crystal  case  theory  remark  BE(Ir 4f7/2) relative to the Fermi edge with single-line experimental calibration [eV]  ΔBE(Ir 4f7/2) vs. the substrate peak [eV]
Ir(111), with a quarter layer of O in fcc hollows (2×2)  surface Ir atom (bonded to 2 H and 9 Ir; 1.1 Å below the adsorbate-free surface's top heavy atom) beside reacted H2 (split into 2 × H (on Ir)), coverage 0.98 per nm²  RPBE ΔSCF on r2SCAN+rVV10 geometries  other products may be lower  60.51  -0.30